First-principles data

formula; space group; system; theory; energy of the cheapest swap of two unlike atoms [eV]
As1 Ru1 Ta1; F-43m; elements: metals; r2SCAN; 3.28
Ni2 Sn1 Zr2; P42/mnm; elements: metals; r2SCAN; 2.04